Simulation summary

compound & space group & case & lab value & functional & remark & result \\
\hline
hydroxylated α-cristobalite SiO$_{2}$(101) (single silanols, 4.9 OH/nm²) & - & band of the symmetric Mo-Cl stretch of Cl bonded to Mo (one mode per cell) at the reacting site before the step O-MoCl4* + AlEt3 → O-MoEtCl3* + AlEt2Cl (earlier: MoCl5 binds at O-H and loses Cl as HCl), 1.6 nm² cell & - & PBEsol & not checked against measurements & surface-normal component of the infrared intensity per cell 24 km/mol \\
single Sn adatom at an A step (with a square microfacet) of Ru(0001) & - & - & - & PBEsol & the same calculation in r2SCAN+rVV10 missed its lab check on barriers & E$_{a}$ for hopping on the upper terrace 0.138 eV; hopping activation energy along the base of the step 0.512 eV; descent saddle-point energy for the hop mechanism, relative to the upper-edge adsorption site 0.326 eV; saddle-point energy for hopping down the step relative to the terrace-diffusion saddle point 0.419 eV; descent saddle-point energy for the exchange mechanism, relative to the upper-edge adsorption site 0.823 eV; Ehrlich–Schwoebel barrier for exchange (step-descent saddle energy minus terrace saddle energy) 0.916 eV \\
amorphous Ga-Zn mixed oxide with a molar Ga-to-Zn ratio of 5:1 & - & O atom (bonded to 3 Ga; 2.87 Å from the defect) at an O vacancy holding one H (charge -1; as H on metal; the missing O was bonded to 2 Ga and 2 Zn; nearest metals Zn at 1.6 Å, Ga at 1.8 Å, Ga at 2.1 Å, Zn at 2.2 Å and Ga at 3.2 Å) & - & HSE06 on r2SCAN geometries & such values missed their lab check; a learned potential made the glass; metals trap two of the electrons & ¹⁷O C_Q 5.89 MHz \\
gaseous SiCpCl3 & - & name: trichloro(cyclopentadienyl)silane & - & binary-encounter-Bethe (BEB) theory on Hartree-Fock orbitals with an ωB97M-V threshold & this method missed its lab check & maximum total electron ionization cross section σ$_{max}$ 21.7 Å² \\
MgO & - & ($\mathrm{Na_{Mg}}$–$\mathrm{V_{O}}$) defect complex, charge 0, spin 1/2, about C4v symmetry, nucleus: Mg with 5 O at 2.03 to 2.09 Å, with the most spin & - & HSE06 & the isotropic part lacks core polarization & principal value of A(²⁵Mg) with the lowest magnitude -14.3 MHz; intermediate-magnitude principal value of the ²⁵Mg hyperfine tensor -14.3 MHz; principal value of A(²⁵Mg) with the greatest magnitude -19.6 MHz \\
(001)-oriented Si with an otherwise H-saturated 2×1 surface reconstruction & - & reaction GeCl3* + H* → GeCl2* + HCl(g) (elimination from an adsorbed fragment; the group's Cl leaves with the other site's H) at the two atoms of one dimer (Si-GeCl3 and Si-H), 2.36 nm² cell & - & HSE06-D3(BJ)//r2SCAN+rVV10 & its k-points omit Γ, so the gap may be too wide; the saddle may be that of another motion & computed thin-slab band gap with surface states for the activated complex 1.08 eV \\
rutile (TiO$_{2}$) & - & point defect $\mathrm{Ni_{Ti}}$, net spin 0 μB at charge 0 and 1 μB at charge -1 & - & DD-r2SCAN & the same atoms are lower as another defect; the spin is unsure; depends on the cell's size & ΔQ (0/-1) 2.68 amu^½ Å; largest atomic displacement between the 0 and -1 charge states 0.16 angstrom \\
monoclinic HfO$_{2}$ & P2$_{1}$/c, no. 14 & ($\mathrm{S_{O}}$–$\mathrm{Cu_{i}}$) defect complex, charge 0, spin 1/2, on the O site with 3 Hf at a mean 2.08 Å, about C1 symmetry, nucleus: Hf with 7 O at 2.08 to 2.28 Å and 1 Cu at 2.65 Å, 2.65 Å from the atom with the most spin & - & HSE06 & hardly checked against measurements for such a metal; this charge is never the stable one; the orbital term is left out, and may be large; the isotropic part lacks core polarization & isotropic hyperfine coupling constant of ¹⁷⁷Hf 31.9 MHz; ¹⁷⁷Hf anisotropic hyperfine parameter b (A∥ = a + 2b) 8.67 MHz \\
beta-Ga$_{2}$O$_{3}$ & C2/m, no. 12 & ($\mathrm{Li_{Ga}}$–$\mathrm{H_{i}}$) defect complex, charge 0, spin 1/2, on the Ga site with 4 O at a mean 1.84 Å, about C1 symmetry, nucleus: Ga with 6 O at 1.92 to 2.08 Å, 2.0 Å from the atom with the most spin & - & HSE06 & - & Voronoi atomic spin population ρ -0.006 electrons; s-projected spin magnetization within the atom's PAW sphere -0.003 electrons; local p-channel spin population (PAW-sphere projection) -0.006 electrons \\
pristine ($\bar{1}$11) facet of m-ZrO$_{2}$ & - & N atom (bonded to H, N and C) of intact adsorbed benzotriazole, coverage 0.75 per nm² & - & HSE06 ΔSCF on r2SCAN+rVV10 geometries & not checked against measurements & core-level N 1s binding-energy shift (relative to N bonded to H, C and N in gaseous benzotriazole) 0.64 eV \\
V_O near the SiO$_{2}$/GaN interface on the polar faces of GaN & - & 1.1 Å into the amorphous SiO2 from interface 2, the N face, (000-1), of GaN against SiO2, total charge 0, reaction: Si-Si + HF → Si-F + H-Si & - & r2SCAN+rVV10 & one path at one site in one model; not checked against measurements & IS energy referenced to the separated reactants, neutral site and gas-phase HF -0.61 eV; E$_{FS}$ − E(site⁰) − E(HF, gas) -0.63 eV \\
amorphous In-Zn mixed oxide with a molar In-to-Zn ratio of 1:5 & - & O atom (bonded to 2 In and 2 Zn; 3.26 Å from the defect) at an O vacancy holding one H (charge -1; as H on metal; the missing O was bonded to 1 In and 3 Zn; nearest metals Zn at 1.7 Å, Zn at 1.9 Å, In at 2.1 Å, Zn at 2.6 Å and Zn at 2.9 Å) & - & LAK on r2SCAN geometries & such values missed their lab check; a learned potential made the glass; it may ionize in a larger cell; metals trap two of the electrons, and in HSE06 such forms are almost never as stable as charge +1 & ¹⁷O C_Q 2.79 MHz \\
reaction Rh(acac)(cod)* → Rh(cyclo[CH2CH2CHCHCH2CHCHCH])(acac)* + H* on Rh(211) precovered with 5.6 Al per nm² & - & 1.78 nm² cell, acac: acetylacetonate, cod: 1,5-cyclooctadiene & - & harmonic transition-state theory on r2SCAN+rVV10//rev-vdW-DF2 & the same calculation in rev-vdW-DF2 missed its lab check on clean surfaces' barriers; it may split as it lands; the slab's lower magnetic state isn't used; may be too fast, as any rise to the separated fragments isn't counted & log10 of the forward rate constant in s⁻¹ at 200 °C 2.2; log10 of the forward rate constant in s⁻¹ at 300 °C 3.9; log10 of the forward rate constant in s⁻¹ at 400 °C 5.1 \\
amorphous phase of In-Ga-Zn-O with 2:3:1 cation stoichiometry & - & O atom (bonded to 2 In and 1 Zn; 2.43 Å from the defect) at an O vacancy holding two H (charge +2; as one H on metal and a hydroxyl; the missing O was bonded to 2 In and 1 Ga; nearest metals Ga at 1.8 Å, In at 2.1 Å, In at 2.5 Å, Ga at 2.9 Å and Zn at 3.1 Å) & - & LAK on r2SCAN geometries & such values missed their lab check; a learned potential made the glass & ¹⁷O C_Q 5.06 MHz \\
alpha-MoTe$_{2}$ & - & point defect $\mathrm{F_{Te}}$ & - & r2SCAN+rVV10 with HSE06 band edges & this method missed its lab check & q$_{max}$ (stable charge states) 1 e; lowest stable charge state 0.00 e \\
SiHCl$_{3}$ on clean InP(110) & - & coverage 0.68 per nm², intact & - & r2SCAN+rVV10 & at best metastable, as a reacted form is lower in r2SCAN+rVV10 & sum of the net atomic Bader charges over the adsorbate -0.17 e; vacuum level shift ΔE$_{vac}$ due to adsorption 0.32 eV \\
interstitial B at the coincidence interface of Al3Sc(111) with Si-terminated 3C-SiC(111) & - & one solute atom per 1.16 nm², matched at 4:13 surface cells, rotated by 13.9°, SiC strained by 4.1% and 4.1% & - & PBEsol & the same calculation in r2SCAN missed its lab check; an idealized interface, with no sites tried inside the SiC; the conductor would break within itself first & change in ideal work of separation per segregant atom, Rice-Wang thermodynamic model, segregant on the Al$_{3}$Sc fracture surface (negative if embrittling) 0.10 eV \\
ZrSiO4 & I41/amd & Al on Si's site next to interstitial H, in its lowest form at each charge & - & DD-r2SCAN & the pair may not be bound; not checked against measurements & V$_{rel}$ (q = -2, E$_{F}$ = VBM) 8.7 Å^3; trace of the relaxation volume tensor for q = -2, E$_{F}$ at the CBM 0.1 Å^3; ∂E^f/∂ε$_{biax}$, (001) plane, tensile ε > 0, q = -2, E$_{F}$ = VBM -19 meV/%; lowest slope of formation energy vs. tensile strain among defect orientations, uniaxial stress along [100], charge -2, Fermi level at the valence band maximum -22 meV/%; formation energy change per unit tensile strain under [100] uniaxial stress, highest value over orientations, q = -2, E$_{F}$ at the valence band maximum 4 meV/% \\
silicon-rich hydrogenated amorphous silicon nitride (SiN:H) with 13% H (modelled as Si52N56H16) & - & reaction Si-N + HCl → Si-Cl + H-N of one molecule with one Si-N bond, at one 1.75 Å bond picked as typical, with the attacked Si bonded to 1 H and 3 N, and the leaving N to 3 Si at angles of 108° and 133° to the bond & - & transition-state theory on r2SCAN+rVV10 & not checked against measurements; the glass is a bond-switching model; may be several orders of magnitude too high; the highest of 2 saddles; no tunnelling or back reaction & log10 of the first-order rate constant in s⁻¹ at 25 °C for a molecule adjacent to the bond 2.6; log10 of the number of reactions per bond per second at 25 °C when equilibrated with the gas at 1 bar -25.8 \\
amorphous phase of In-Ga-Zn-O with 1:4:1 cation stoichiometry & - & O atom (bonded to 1 In and 3 Ga; 3.50 Å from the defect) at interstitial H (charge -1; as a hydroxyl; nearest metals Ga at 2.5 Å, Ga at 2.5 Å, Ga at 2.7 Å, Ga at 2.9 Å and Zn at 2.9 Å) & - & r²SCAN & not checked against measurements; a learned potential made the glass; metals trap two of the electrons, and in HSE06 such forms are almost never as stable as charge +1; includes a lasting rearrangement of the glass; without the cell's charged background, about 0.2 eV higher per unit of positive charge; with the core hole its sign may differ & O 1s binding energy shift in the initial-state approximation, relative to the O mean in the pristine film -0.15 eV; defect-induced initial-state shift in the O 1s binding energy of the same atom -0.13 eV \\
wurtzite GaN & P63mc & B on Ga's site next to Mn on Ga's site, in its lowest form at each charge & - & DD-r2SCAN & not checked against measurements & (0/-1) level relative to the valence band maximum 1.88 eV; ∂(ε(0/-1) − E$_{VBM}$)/∂P 19 meV/GPa; rate of change with pressure of E$_{C}$ − E$_{T}$ for the (0/-1) level 18 meV/GPa \\
a 4-atom Zn cluster on monolayer 1T-PtSe2 & - & unreacted with the surface & - & rev-vdW-DF2 & the same calculation in r2SCAN+rVV10 missed its lab check; the flat form isn't level & flat-lying to heaped or upright conversion energy 0.15 eV \\
amorphous In-Ga mixed oxide with a molar In-to-Ga ratio of 1:5 & - & O atom (bonded to 3 Ga; 3.61 Å from the defect) at interstitial H (charge -1; as H on metal; nearest metals Ga at 1.7 Å, Ga at 1.8 Å, Ga at 2.7 Å, Ga at 3.2 Å and Ga at 3.2 Å) & - & r²SCAN & not checked against measurements; a learned potential made the glass; usually not the lowest form at this charge; without the cell's charged background, about 0.2 eV higher per unit of positive charge; with the core hole its sign may differ & O 1s binding energy shift in the initial-state approximation, relative to the O mean in the pristine film 0.24 eV; defect-induced initial-state shift in the O 1s binding energy of the same atom -0.18 eV \\
Pt2Si & I4/mmm & (110) surface, 16.7 Å slab, with a stepped cut in a cell of 5.58 × 5.96 Å & Pt2Si (I4/mmm): work function 5.6 eV & r²SCAN & - & WF 5.12 eV \\
an O vacancy with added H near the interface of amorphous SiO2 on amorphous InGaZnO4 & - & 5.6 Å into the amorphous SiO2 from interface 2 & - & r²SCAN & one site in one model; one charge is only metastable; the same calculation in HSE06 missed its lab check & ε(+1/0) − E$_{VBM}$, a-InGaZnO$_{4}$ 2.84 eV \\
a single Mn adatom on Ni(100) & - & - & - & RPBE & the same calculation in r2SCAN+rVV10 missed its lab check on barriers & hopping barrier along the easiest diffusion direction 0.463 eV \\
clean, distorted cubic TaN(100) surface & - & C atom (bonded to H and 2 C; one of 2 alike) of intact adsorbed pyrrole, coverage 0.65 per nm² & - & r2SCAN+rVV10 & the thin slab distorts; the surface is metastable, as it has a lower form & r(C-H) 1.08 angstrom; smallest bond length d(C–C) 1.35 angstrom; largest bond length d(C–C) 1.48 angstrom; vertical distance above the highest heavy atom of the adsorbate-free surface 2.0 angstrom \\
third transition state in the aqueous cleavage of the Si-Si bond of Si(OH)3-SiH2SiH3 (a cluster model of silicon) by HF & - & 3 further explicit waters, etchant at 1 mol/L, associative path; at this point: 2 H transfers & - & B3LYP-D4/C-PCM & - & Si–Si(leaving group) distance 3.966 angstrom; magnitude of the unstable-mode frequency 462 cm-1 \\
beta-Si3N4 & P63/m & Hg on Si's site, charge +1, spin 3/2, about C1 symmetry, nucleus: Hg with 4 N at 2.04 to 2.15 Å, part of the defect, 2.13 Å from the atom with the most spin & - & r2SCAN on HSE06 geometries & the ground state is unsure & Voronoi atomic spin population ρ 0.160 electrons \\
2H-WS$_{2}$ & P6$_{3}$/mmc, no. 194 & ($\mathrm{N_{S}}$–$\mathrm{H_{i}}$) defect complex, 2H polytype, at the measured lattice, charge 0, C3v symmetry, atom: the defect's N, with 1 H and 3 W as neighbours & - & r²SCAN & - & highest local vibrational mode (LVM) frequency with only this atom allowed to move 1083 cm-1; ν̃_E (intermediate-stiffness axis, all other atoms fixed) 592 cm-1; ν̃_E (softest axis, all other atoms fixed) 589 cm-1 \\
substitutional Ti on the Si site at the Si-terminated CoSi$_{2}$(111)/Ru(0001) coincidence interface & - & substituting on the most open Si site, one solute atom per 0.86 nm², matched at 7:13 surface cells, rotated by 5.2°, Ru strained by 2% and 2% & - & r²SCAN & not checked against measurements; an idealized interface, with no sites tried inside the Ru & E$_{seg}$ vs. substitutional solute in bulk CoSi$_{2}$ (E$_{seg}$ < 0: segregation favored) -0.52 eV \\
zinc-blende ZnS & F$\bar{4}$3m, no. 216 & point defect $\mathrm{N_{i}}$, with the pure elements as reservoirs & - & r2SCAN with HSE06 band edges & a lower state may be missing; not checked against measurements & formation energy ΔE$_{f}$ with the Fermi level at the center of the bandgap 3.74 eV; ground-state defect charge for E$_{F}$ − E$_{V}$ = E$_{g}$/2 0.00 e \\